DFT results

We ran PBEsol on NdTiNbO6 in P3 and found that its energy to promote an f electron to empty band states (Hubbard-I limit) is 6.7 eV.